gaseous Ru(dmpd)2, name: bis(2,4-dimethylpentadienyl)ruthenium / G0W0@ωB97X-D3(BJ)//ωB97X-D3(BJ) (remark: not checked against measurements) / ionisation energy of occupied level 1, counted from the highest, degenerate levels grouped: 7.4 eV / ionisation energy of occupied level 2, counted from the highest, degenerate levels grouped: 7.6 eV / ionisation energy of occupied level 3, counted from the highest, degenerate levels grouped: 7.6 eV / ionisation energy of occupied level 4, counted from the highest, degenerate levels grouped: 8.2 eV / ionisation energy of occupied level 5, counted from the highest, degenerate levels grouped: 8.2 eV / ionisation energy of occupied level 6, counted from the highest, degenerate levels grouped: 9.3 eV
HBr on the fully Si–OH terminated Si(111) surface, undissociated, 0.87 molecules/nm² / RPBE-D3//r2SCAN+rVV10 (remark: not checked against measurements; an idealized termination; at best metastable, as a reacted form is lower in r2SCAN+rVV10) / adsorption energy, negative when adsorption is favourable: -0.20 eV
one tin atom incorporated on the silicon sublattice of Ti5Si3 at 2.6 Å below the Si/Ti-terminated (0001) face / RPBE on rescaled rev-vdW-DF2 geometries (remark: the same calculation in rev-vdW-DF2 missed its lab check on pure metals) / Sn-for-Si substitution energy vs. α-Sn(s) and Si(s): 1.56 eV / segregation energy E_seg with respect to the same type of site at a depth of 5.1 Å (negative if this site is favoured): -0.03 eV
amorphous Ga2O3, reaction Ga-O + H2S → Ga-SH + H-O of one molecule with one Ga-O bond, mean over 2 typical bonds / r2SCAN on r2SCAN+rVV10 geometries (remark: barely checked against measurements; a learned potential made the glass; probably about 0.2 eV too low, to judge by coupled cluster on molecules; the search is unsure in glasses with a metal; many such bonds gave no path; the molecule may have easier ways to react; at some sites the attacked bond doesn't fully break) / transition state energy E_TS (referenced to the free gas and pristine glass): 2.76 eV
gas-phase dissociative ionization of TiCl4(thf) forming THF⁺ and neutral TiCl4 plus 2 e⁻, thf: tetrahydrofuran / ωB97M-V//ωB97X-D3(BJ) (remark: not checked against measurements) / reaction threshold energy from thermochemistry at 0 K: 9.84 eV
Si2CN4 (space group Aea2), cadmium-for-carbon substitution, using elemental reference phases for the atomic chemical potentials / HSE06 (remark: not checked against measurements) / defect formation energy E^f for a mid-gap Fermi level: 3.75 eV / preferred defect charge q with the electron chemical potential at mid-gap: 0.00 e / E_form at the VBM (q = +4): -0.30 eV / E_form at the VBM (q = +3): -0.04 eV / E_form at the VBM (q = +2): 0.87 eV / E_form at the VBM (q = +1): 2.17 eV
interstitial H near the interface of SiO2 on Ge(001), 5.6 Å into the amorphous SiO2 from interface 2, bonded to 1 O at charge +1, bonded to 1 Si at charge -1, Fermi level at the VBM of Ge, against H2 molecules / HISS (remark: one site in one model; its depth differs with its charge; not checked against measurements) / E^f (q = +1): 0.30 eV
gaseous P(iPr)3, name: triisopropylphosphine / binary-encounter-Bethe (BEB) theory on G0W0 levels//ωB97X-D3(BJ) (remark: not checked against measurements) / total electron ionization cross section at 10 eV: 0.518 Å² / total electron ionization cross section at 12 eV: 1.46 Å² / total electron ionization cross section at 15 eV: 4.73 Å² / total electron ionization cross section at 20 eV: 12.0 Å² / total electron ionization cross section at 30 eV: 22.3 Å² / total electron ionization cross section at 50 eV: 30.1 Å²
amorphous oxide with a metal composition of In:Ga:Zn = 3:2:1, O atom (bonded to 2 In and 2 Ga at 1.92 to 2.24 Å), quenched sample no. 7, free of defects / r2SCAN with semicore states (remark: such values missed their lab check; a learned potential made the glass) / oxygen-17 quadrupolar coupling C_Q: 3.41 MHz
alpha-quartz SiO2, complex of a nitrogen-for-oxygen substitution and an interstitial sodium atom, lowest-energy configuration for each charge state / r²SCAN (remark: not checked against measurements) / relaxation volume for q = +1, E_F at the VBM: 18.0 Å3 / relaxation volume in charge state +1 with the Fermi level at the conduction band minimum: 32.9 Å3
ordered Hf0.5Zr0.5O2 (space group Pc), rhodium-for-hafnium substitution, total magnetization (μB): 0 for q = -1, 1 for q = -2 / HISS + one-dimensional multiphonon theory with HSE06 coupling (remark: from an extrapolated curve; depends on where the coupling is taken; such values missed their lab check badly, and real capture can be far faster) / direct non-radiative multiphonon capture cross-section for electrons at 300 K, defect initially in charge state -1: 9.4e-18 cm²
non-crystalline In-Zn oxide of metal composition In:Zn = 1:2, Zn atom (bonded to 4 O; to 5 O without the defect; 3.02 Å from the defect) at interstitial H (charge -1; as a hydroxyl; nearest metals Zn at 2.4 Å, Zn at 2.5 Å, In at 2.9 Å, Zn at 3.0 Å and In at 3.1 Å) / r²SCAN (remark: not checked against measurements; a learned potential made the glass; it may ionize in a larger cell; metals trap two of the electrons, and in HSE06 such forms are almost never as stable as charge +1; includes a lasting rearrangement of the glass; without the cell's charged background, about 0.2 eV higher per unit of positive charge; with the core hole its sign may differ) / Zn 1s BE shift (initial state only) vs. mean Zn BE of the defect-free film: 0.22 eV / initial-state Zn 1s core-level binding energy shift relative to the same atom in the defect-free structure: 0.05 eV
4H-SiC, complex of a phosphorus-for-silicon substitution and a vacant carbon site, on the hexagonal site of Si and the quasi-cubic site of C, magnetic moment 0 μB at charge +3 and 1 μB at charge +2, metastable configuration at charge +2 / r²SCAN (remark: the pair isn't bound at some charges; this method missed its lab check) / ε(+3/+2) − E_v: 0.22 eV / E_c − ε(+3/+2): 2.38 eV
the reaction N2H4* → 2 NH2* on Ru(0001) precovered with 2.9 PF3 per nm², 1.02 nm² cell / harmonic transition-state theory on RPBE//rev-vdW-DF2 (remark: any barrier to entering the layer is left out) / log10 of the probability of reaction per impinging gas molecule at 300 °C, provided the layer does not block it: -0.1
gas-phase ligand exchange between Ta(CH3)3I2 and Al(CH3)3 to form Ta(CH3)4I and Al(CH3)2I / ωB97M-V//ωB97X-D3(BJ) / κ_Eck at 100 °C for the highest-lying TS: 1 / κ_Eck at 200 °C for the highest-lying TS: 1 / κ_Eck at 300 °C for the highest-lying TS: 1 / κ_Eck at 400 °C for the highest-lying TS: 1
gaseous WCpH2, name: (cyclopentadienyl)dihydridotungsten / G0W0@ωB97X-D3(BJ)//ωB97X-D3(BJ) (remark: not checked against measurements; a ground state's spin is unsure) / ionisation energy of occupied level 13, counted from the highest, degenerate levels grouped: 14.6 eV / ionisation energy of occupied level 14, counted from the highest, degenerate levels grouped: 14.7 eV / ionisation energy of occupied level 15, counted from the highest, degenerate levels grouped: 18.4 eV / ionisation energy of occupied level 16, counted from the highest, degenerate levels grouped: 18.8 eV / ionisation energy of occupied level 17, counted from the highest, degenerate levels grouped: 23.4 eV / ionisation energy of occupied level 18, counted from the highest, degenerate levels grouped: 27.9 eV
surface reaction in which Ir(cod)(Cp)* and O* give Ir(cyclo[CCH2CH2CHCHCH2CH2CH])(Cp)* and OH* on an Ir(100) slab, cod: 1,5-cyclooctadiene / harmonic transition-state theory on RPBE//rev-vdW-DF2 (remark: an adsorbate's ring lies on the surface, and has nearly left its metal; a lower path, on which other bonds change too, may exist; a much lower path may exist) / log10 of the reverse rate constant in s⁻¹ at 300 °C, per site at unit coverages: -19.4
elementary step AlCl2I* → AlClI* + Cl* on the Al/Cu-terminated η2-CuAl(001) surface, with cell axes ordered b < c < a / rev-vdW-DF2 (remark: the saddle is mainly another motion than the bond's breaking) / breaking Al-Cl bond distance at the TS: 4.00 Å / imaginary frequency of the transition state (magnitude, rigid slab): 12 cm^-1 / Bader charge on the adsorbate in the transition state (net): -0.86 e / ZPE correction to the forward barrier: -0.02 eV
MoC (space group P-6m2), Be on Mo's site, rich limits set by the pure elements or spontaneous vacancies, ignoring other compounds / RPBE on r2SCAN geometries (remark: not checked against measurements) / solution energy of Be under Mo-rich conditions, relative to bulk Be: 3.90 eV / solution energy of Be under C-rich conditions, relative to bulk Be: 3.53 eV
monoclinic ZrO2, complex of a magnesium-for-zirconium substitution and an yttrium-for-zirconium substitution, charge 0, spin 1/2, about C1 symmetry, nucleus: O with 1 O at 1.32 Å, 1 Mg at 2.30 Å and 1 Zr at 2.32 Å, with the most spin / r2SCAN on HSE06 geometries / N↑ − N↓ in the atom's Voronoi cell: 0.420 electrons
a-InGaZnO4 (low density, 5.24 g/cc), O atom (neighbours Zn at 1.87 Å (which has 4 O), In at 2.00 Å (4 O), In at 2.16 Å (6 O)), no defects, quench #7, broadening = 1 eV, energy calibrated to expt. ZnO peak / r2SCAN with half a core hole (remark: not checked against measurements; a learned potential made the glass) / X-ray absorption cross-section σ at O K-edge peak 1 of 4: 0.52 Mb / O K-edge XAS peak cross-section (peak 2 of 4): 0.86 Mb / O K-edge XANES intensity at the top of peak 3 of 4 (as a cross section): 0.96 Mb / O K-edge absorption cross section at the 4th of 4 peaks: 0.47 Mb
amorphous SiO2 with an orthorhombic Hf0.5Zr0.5O2(100) overlayer, O atom (bonded to 1 H at 1.01 Å, 1 Si at 1.71 Å and 1 Zr at 2.25 Å; bonded to the added H; 0.4 Å into the amorphous SiO2 from the interface) at an O vacancy with added 2 H (charge +4; 0.4 Å into the amorphous SiO2 from the interface) in a stack / HSE06 ΔSCF (remark: atoms' shifts narrowly missed their lab check; one small model of the interface; the alloy is an ordered stand-in; the passivant doesn't stay bonded at the defect; includes this model's interface dipole) / O 1s CLS referenced to the mean line inside the orthorhombic Hf0.5Zr0.5O2 without the defect: 3.66 eV
an adatom of Hf on free-standing monolayer 1T-HfS2 / r2SCAN+rVV10 (remark: such values missed their lab check) / ε(0/−1) − E_v: 1.52 eV / E_c − ε(0/−1): 0.10 eV / (0/-1) charge transition level relative to the vacuum level: -5.19 eV / ε(−1/−2) − E_v: 1.91 eV / E_c − ε(−1/−2): -0.28 eV / (-1/-2) charge transition level relative to the vacuum level: -4.80 eV
rock-salt MgO, complex of a boron-for-magnesium substitution and a titanium-for-magnesium substitution, charge -1, spin 1, about Cs symmetry, nucleus: O with 1 B at 1.35 Å, 4 Mg at 2.02 to 2.26 Å and 1 Ti at 2.28 Å, 2.28 Å from the atom with the most spin / r2SCAN on HSE06 geometries / ¹⁷O quadrupolar coupling constant C_Q: 0.77 MHz / N↑ − N↓ in the atom's Voronoi cell: 0.063 electrons